First-principles data

bare RuAl(110), surface Ru atom (bonded to 6 Al and 4 Ru, and to N of the adsorbate; 0.1 Å above the adsorbate-free surface's top heavy atom) beside reacted NO (split into N (on Al and Ru) and O (on Al and Ru)), coverage 1.00 per nm²
functional: r²SCAN+rVV10
remark: other products may be lower
smallest bonded Ru–Al distance: 2.59 Å
longest Ru–Al bond: 2.69 Å
Ru-Ru bond length (min): 2.89 Å
maximum Ru–Ru bond length: 2.99 Å
length of the Ru-N bond to the adsorbed species: 1.83 Å